DFT results

Rb2LiNiCl6 [P-3m1] | r2SCAN+U+rVV10 | D(E$_F$) 0.24 per eV per atom
Pd2PtAl3 [P4/mmm] | r2SCAN | Fermi-level DOS including spin-orbit effects 0.30 per eV per atom
Sr$_2$CuZn$_3$ [Fmmm, No. 69] | r2SCAN | R(450 nm) 67 % | R(550 nm) 67 % | R(633 nm) 66 % | R(650 nm) 68 %
Sc$_3$Pd$_2$PtGa$_3$ [P$\bar{6}$2m, No. 189] | r2SCAN (remark: metallic, and in good metals electrons carry most of the heat) | ratio of bulk modulus to shear modulus 3.18 | speed of longitudinal sound waves 4.66 km s⁻¹ | speed of sound (transverse waves) 2.19 km s⁻¹ | v$_m$ 2.47 km s⁻¹ | Debye temperature 285 K | κ$_{ph}$,min 0.75 W m-1 K-1
Mg4PdPt2Ag [R-3m] | r2SCAN (remark: metallic, and in good metals electrons carry most of the heat) | ratio of bulk modulus to shear modulus 3.49 | speed of longitudinal sound waves 4.06 km s⁻¹ | speed of sound (transverse waves) 1.85 km s⁻¹ | v$_m$ 2.08 km s⁻¹ | Debye temperature 246 K | κ$_{ph}$,min 0.68 W m-1 K-1
MoH$_2$Br$_8$ [C2/m, No. 12] | r2SCAN+rVV10 shifted to the HSE06 gap | theoretical onset energy in excess of the band gap E$_g$ 0.12 eV | lowest photon energy with direct absorption coefficient α$_{dir}$ ≥ 10 μm⁻¹ 1.37 eV | α at 589 nm (direct transitions only) 44 per μm | maximum theoretical PV efficiency for a 0.5-micrometer-thick absorber (direct absorption only) 27.9 %
Fr$_3$AlGe$_2$O$_7$ [C2/c, No. 15] | r2SCAN | theoretical minimum direct energy gap 3.91 eV | theoretical band gap with SOC 3.85 eV | theoretical lowest direct bandgap including spin-orbit interaction 3.90 eV
VCoGa [P6$_3$/mmc, No. 194] | r2SCAN | volume 12 Å³/atom
Sr$_2$Ca$_3$Ag$_2$ [C2/m, No. 12] | r2SCAN | free-carrier plasma energy without interband screening 3.41 eV | minimum unscreened plasma energy over polarizations 3.28 eV | lowest plasmon frequency 4.19 eV | width of the transparency window above the plasmon 0.00 eV | quasi-static Q$_{LSPR}$ (−ε$_1$/ε$_2$) at 633 nm 1.7 | opaque-surface solar absorptance α$_{sol}$ 26 %
Sr$_2$Pd$_4$Si$_3$ [Cmce, No. 64] | r2SCAN | ε$_2$^inter(0.5 eV) 58 | ε$_2$^inter(0.75 eV) 44 | ε$_2$^inter(1 eV) 34 | ε$_2$^inter(1.25 eV) 26 | ε$_2$^inter(1.5 eV) 22 | ε$_2$^inter(2 eV) 14
Ba2ScVO6 [Fm-3m] | r2SCAN | electron effective mass for density of states calculations 3.0 mₑ | CB effective density of states at 300 K 1.3e+20 per cm³ | energy of the next conduction band above the lowest one 0.51 eV | m$_h$* 2.1 mₑ | hole density-of-states effective mass 7.0 mₑ | effective valence band density of states (300 K) 4.7e+20 per cm³
Ba$_3$Br$_2$F$_4$ [I4/mmm, No. 139] | r2SCAN | principal EFG component V$_{zz}$ at the Br site -1.99 ×10²¹ V/m² | asymmetry parameter of the electric field gradient at Br 0.00 | magnitude of C$_Q$(Br) 14.9 MHz | highest Br NQR frequency 7.44 MHz | principal EFG component V$_{zz}$ at the F site 1.02 ×10²¹ V/m² | asymmetry parameter of the electric field gradient at F 0.55